Calculated properties

In2GaAlP4 [I-42m] by DFT-r2SCAN (remark: without LO-TO splitting) -> top zone-centre optical mode 406 1/cm
ordered Cs0.25K0.25Rb0.5MgBi [I4mm] by DFT-HSE06 (remark: without LO-TO splitting) -> top zone-centre optical mode 245 1/cm
Ta2Si3C5 [P3m1], under uniaxial strain of -2.25% in the [0001] direction by DFT-r2SCAN (remark: without LO-TO splitting) -> top zone-centre optical mode 851 1/cm
L12 TiAl3 [Pm-3m], +3% shear strain between [110] and [001] by HSEsol (remark: without LO-TO splitting) -> top zone-centre optical mode 371 1/cm
IrKSe2 [P-3m1] by r²SCAN+D3(BJ)-ATM (remark: without LO-TO splitting) -> top zone-centre optical mode 220 1/cm
Ga4BAs5 [I-4m2] by DFT-PBEsol (remark: without LO-TO splitting) -> top zone-centre optical mode 566 1/cm
MgCsRbBrCl3 [I4mm], (001)-plane biaxial strain: +3%, cell clamped out of plane by DFT-HSE06 (remark: without LO-TO splitting) -> top zone-centre optical mode 283 1/cm
ScCsO2 [P4/nmm] by PET-OMAD-S (machine-learned potential) (remark: without LO-TO splitting) -> top zone-centre optical mode 755 1/cm